{"formula": "wurtzite AlN", "sg": "P6₃mc", "case": "Ga_{Al}–Nᵢ center, q = +3", "xc": "r²SCAN", "remark": "such values missed their lab check", "initial-state N 1s BE shift vs. pristine bulk (one atom, 1.2 Å from defect center) [eV]": 7.66, "initial-state N 1s BE shift vs. pristine bulk (one atom, 1.6 Å from defect center) [eV]": 7.49, "initial-state N 1s BE shift vs. pristine bulk (one atom, 2.0 Å from defect center) [eV]": 1.98, "initial-state N 1s BE shift vs. pristine bulk (one atom, 2.4 Å from defect center) [eV]": 1.90, "initial-state N 1s BE shift vs. pristine bulk (one atom, 2.5 Å from defect center) [eV]": 1.98, "initial-state N 1s BE shift vs. pristine bulk (one atom, 2.8 Å from defect center) [eV]": 1.56}